Calculated properties

According to RPBE ΔSCF on r2SCAN+rVV10 geometries, a surface Al atom (bonded to 6 Ru and 3 Al, and to 2 C and Cr of the adsorbate; 0.1 Å below the adsorbate-free surface's top heavy atom; one of 2 alike) beside intact adsorbed Cr(CO)6 on bare RuAl(110) (coverage 1.00 per nm²) (remark: its lab check passed, but had no case like this; its calibration, in a metal, may not carry over; at best metastable, as a reacted form is lower) has an Al 2p3/2 core-level binding energy (CLBE, Fermi-level reference, aligned to one measured peak) of 72.39 eV.

At the r2SCAN ΔSCF on r2SCAN+rVV10 geometries level, a surface Al atom (bonded to 5 O; 0.7 Å below the adsorbate-free surface's top heavy atom) beside reacted AlMe3 (split into CH3Al (on O) and 2 × CH3 (on Al)) on clean α-Al2O3(0001) (coverage 0.73 per nm²) (remark: its lab check passed, but had no case like this; its calibration, in a metal, may not carry over; other products may be lower) shows an Al 2p3/2 binding energy (referenced to the vacuum level of the adsorbate-free surface, calibrated to one measured line) of 78.69 eV.

At the PBEsol ΔSCF on r2SCAN+rVV10 geometries level, a surface Al atom (bonded to 6 Ni and 3 Al, and to F and C of the adsorbate; 0.1 Å above the adsorbate-free surface's top heavy atom) beside reacted hexafluorobutadiene (split into 2 × F (on Al) and C4F4 (on Al and Ni)) on clean NiAl(110) slab (coverage 1.08 per nm²) (remark: its lab check passed, but had no case like this; its calibration, in a metal, may not carry over; other products may be lower) shows an Al 2p3/2 core-level binding energy (CLBE, Fermi-level reference, aligned to one measured peak) of 73.34 eV.

At the HSE06 ΔSCF on r2SCAN+rVV10 geometries level, an Al atom (in CH3AlCl; bonded to C and Cl, and to 2 N of the surface) of the adsorbed product of the step N-H* + AlMe2Cl → N-AlMeCl* + CH4 on AlN(10-10) slab with each top Al terminated by a single NH2 and each top N by a single H (coverage 1.08 per nm²) (remark: its lab check passed, but had no case like this; its calibration, in a metal, may not carry over; the product may have lower forms) shows an Al 2p3/2 binding energy (referenced to the vacuum level of the adsorbate-free surface, calibrated to one measured line) of 77.97 eV.

According to PBEsol ΔSCF on r2SCAN+rVV10 geometries, an Al atom (in CH3AlCl; bonded to C and Cl, and to 2 F of the surface) of reacted AlMe2Cl (split into CH3AlClF (with F from the slab, on F) and CH3 (on Si)) on Si(100)-(2×1), with one F on each dimer atom (coverage 0.85 per nm²) (remark: its lab check passed, but had no case like this; its calibration, in a metal, may not carry over; other products may be lower) has an Al 2p3/2 binding energy (referenced to the vacuum level of the adsorbate-free surface, calibrated to one measured line) of 80.60 eV.

At the RPBE ΔSCF on r2SCAN+rVV10 geometries level, a surface Al atom (bonded to 6 Al, and to F of the adsorbate; 0.4 Å above the adsorbate-free surface's top heavy atom) beside adsorbed atomic F on bare Al(111) (coverage 0.91 per nm²) (remark: its lab check passed, but had no case like this) shows an Al 2p3/2 core-level binding energy (CLBE, Fermi-level reference, aligned to one measured peak) of 72.96 eV and a ΔEB(Al 2p3/2) relative to the substrate line of 0.31 eV.

According to r2SCAN ΔSCF on r2SCAN+rVV10 geometries, an Al atom (bonded to 3 C, and to N of the surface) of intact adsorbed AlEt3 on Si3N4 (amorphous, 4.3 NH2 + 4.3 NH per nm²) (coverage 0.86 per nm²) (remark: its lab check passed, but had no case like this; one small patch, and a learned potential made the glass; the surface is metastable, as it has a lower form; its calibration, in a metal, may not carry over) has an Al 2p3/2 binding energy (referenced to the vacuum level of the adsorbate-free surface, calibrated to one measured line) of 75.72 eV.

According to r2SCAN ΔSCF on r2SCAN+rVV10 geometries, an Al atom (bonded to 2 C and Cl, and to O of the surface) of intact adsorbed AlMe2Cl on amorphous SiO2 surface at a coverage of 4.1 Si-CH3 groups per nm² (coverage 0.69 per nm²) (remark: its lab check passed, but had no case like this; one small patch, and a learned potential made the glass; its calibration, in a metal, may not carry over) has an Al 2p3/2 binding energy (referenced to the vacuum level of the adsorbate-free surface, calibrated to one measured line) of 78.24 eV.

At the r2SCAN ΔSCF on r2SCAN+rVV10 geometries level, an Al atom (bonded to 2 C and Cl, and to Si and Ti of the surface) of intact adsorbed AlMe2Cl on clean (001) face of TiSi2 in the C54 structure (coverage 0.64 per nm²) (remark: its lab check passed, but had no case like this; the thin slab distorts; the surface is metastable, as it has a lower form; its calibration, in a metal, may not carry over; at best metastable, as a reacted form is lower) shows an Al 2p3/2 core-level binding energy (CLBE, Fermi-level reference, aligned to one measured peak) of 73.39 eV.

At the PBEsol ΔSCF on r2SCAN+rVV10 geometries level, an Al atom (bonded to O and 2 C, and to O of the surface) of intact adsorbed AlMe2(OiPr) on (0001) face of ruthenium with 25% of its hcp hollows filled by oxygen in a 2×2 superstructure (coverage 0.99 per nm²) (remark: its lab check passed, but had no case like this; its calibration, in a metal, may not carry over) shows an Al 2p3/2 core-level binding energy (CLBE, Fermi-level reference, aligned to one measured peak) of 72.51 eV.

At the PBEsol ΔSCF on r2SCAN+rVV10 geometries level, an Al atom (bonded to 2 C and Cl, and to O of the surface) of intact adsorbed AlMe2Cl on amorphous InGaZnO4 with 6.9 OH per nm² (coverage 0.86 per nm²) (remark: its lab check passed, but had no case like this; one small patch, and a learned potential made the glass; the surface is metastable, as it has a lower form; its calibration, in a metal, may not carry over; a bond of the surface opens) shows an Al 2p3/2 binding energy (referenced to the vacuum level of the adsorbate-free surface, calibrated to one measured line) of 78.15 eV.